Calculated properties

When NbFePb$_2$O$_6$ (space group #123) is calculated with PBEsol, the lattice parameter a is 3.954 Å, the c-axis length is 7.909 Å, the crystal density is 8.853 g/cc, the mean NN distance is 2.105 Å, the shortest Fe–neighbor distance in the first coordination shell is 1.977 Å and the distance from iron to the furthest atom in its first coordination sphere is 1.981 Å. As measured, PbNb0.5Fe0.5O3 (alloy, rhombohedral perovskite, R3m) has a density of 8.47 g/cm³ (ceramic, 298 K, X-ray density, X-ray diffraction).

When Sn$_2$CaPbO$_6$ (space group #123) (external pressure of 12 GPa) is calculated with PBE, the lattice parameter a is 4.002 Å, the c-axis length is 8.006 Å, the crystal density is 7.521 g/cc, the mean NN distance is 2.158 Å, the shortest Sn–neighbor distance in the first coordination shell is 1.983 Å and the distance from tin to the furthest atom in its first coordination sphere is 2.020 Å.

We ran PBE on PtNiGe2 (space group P21/m) (-1% biaxial strain in the (001) plane) and found that its lattice parameter a is 5.465 Å, its lattice constant b is 3.606 Å, its c-axis length is 6.179 Å, its crystal density is 10.88 g/cc, its mean NN distance is 2.416 Å and its shortest Ge–neighbor distance in the first coordination shell is 2.353 Å.

When MnCsI$_3$ (space group #194) is calculated with PBE, the lattice parameter a is 8.370 Å, the c-axis length is 6.965 Å, the crystal density is 4.468 g/cc, the mean NN distance is 3.163 Å, the shortest Cs–neighbor distance in the first coordination shell is 4.186 Å and the distance from cesium to the furthest atom in its first coordination sphere is 4.289 Å. In experiments on it, a = 8.18, c = 6.95 Å (single crystal, X-ray diffraction).

When B2 MgLi (external pressure of 1.5 GPa) is calculated with PBE, the lattice parameter a is 3.373 Å, the crystal density is 1.353 g/cc, the mean NN distance is 2.921 Å, the shortest Mg–neighbor distance in the first coordination shell is 2.921 Å, the distance from magnesium to the furthest atom in its first coordination sphere is 2.921 Å and the volume change is -5.143 %.

We ran PBEsol on Mg3Zn5O8 (space group Cm) (-1.5% uniaxial strain along [100]) and found that its lattice parameter a is 21.09 Å, its lattice constant b is 3.278 Å, its c-axis length is 5.653 Å, its crystal density is 4.643 g/cc, its mean NN distance is 1.969 Å and its shortest O–neighbor distance in the first coordination shell is 1.960 Å.

When CoLaO$_3$ (space group #74) (spin polarization neglected) is calculated with PBE, the lattice parameter a is 5.383 Å, the lattice constant b is 7.645 Å, the c-axis length is 5.511 Å, the crystal density is 7.200 g/cc and the mean NN distance is 2.038 Å. When CoLaO3 (R-3c) is measured, the density is 7280 kg/m³ (298 K, theoretical density from lattice constants).

We ran PBE on ordered In$_{0.25}$Ga$_{0.75}$N (space group #8) (under biaxial strain of -1% in the (100) plane) and found that its lattice parameter a is 12.22 Å, its lattice constant b is 3.271 Å, its c-axis length is 5.687 Å, its crystal density is 6.255 g/cc, its mean NN distance is 1.981 Å and its shortest Ga–neighbor distance in the first coordination shell is 1.932 Å.